## H2O2 on an otherwise clean Al(111) surface, coverage 0.91 per nm², reacted: split into OH2 (on Al) and O (on Al), 1 O-O and 1 O-H bonds opened and 1 O-H bond formed
r²SCAN+rVV10 results
E_ads,nl (nonlocal dispersion part of the adsorption energy): -0.15 eV

## ClF3/Si(111):CH3, with each top-layer Si bonded to a single CH3, coverage 0.87 per nm², reacted: split into FCl (unbound), CH3F (with CH3 from the surface, unbound) and F (on Si), 2 Cl-F bonds opened
r²SCAN+rVV10 results
E_ads,nl (nonlocal dispersion part of the adsorption energy): -0.07 eV